Calculated properties

PBEsol (partly with r2SCAN force constants) + T-matrix and Boltzmann transport gives the P_O defect in ZnInGaO4 (space group R3m, No. 160) (orientationally averaged, ordered configuration, Ga3Zn1-coordinated O site, defect charge +1, P displaced off-site on relaxation, scattering by free carriers not included) (remark: the same calculation in r2SCAN missed its lab check on dopants that give free carriers; the defect's scattering is probably a little low; the real, disordered material conducts heat much less well) a κ_lat(300 K) at a defect concentration of 1×10¹⁷ cm⁻³ of 23.2 W/mK, a phonon heat conductivity for 1 × 10¹⁸ defects per cubic centimetre at room temperature of 23.1 W/mK, a κ_ph (T = 300 K, n_def = 1 × 10¹⁹ cm⁻³) of 22.2 W/mK, a κ_latt(300 K) at a defect concentration of 1×10²⁰ cm⁻³ of 17.6 W/mK and a phonon thermal conductivity at room temperature and a defect density of 1 × 10²¹ cm⁻³ of 9.54 W/mK.
r2SCAN + T-matrix and Boltzmann transport predicts that the Zn_i defect in 4H-SiC (4H host, 1×10²⁰ defects per cm³ in charge state +2, scattering by free electrons and holes omitted) (remark: this method missed its lab check on dopants that give free carriers; the defect's scattering is probably a little low) has a κ_lat perpendicular to c at room temperature of 181 W/mK and a κ_L ∥ c at room temperature of 159 W/mK.